DFT results

Q: What does rev-vdW-DF2 give for Ru(Me-amd)2(CO)2 adsorbed on Ru(10-15) precovered with 5.9 O per nm² (1.69 nm² cell, Me-amd: N,N'-dimethylacetamidinate) (remark: the layer rearranges into a higher form than its reference, and a lower one may exist; the search may have missed a lower arrangement of the layer)?
A: The longest Ru-C bond length within the adsorbate is 1.99 Å and the longest C-O bond length within the adsorbate is 1.21 Å.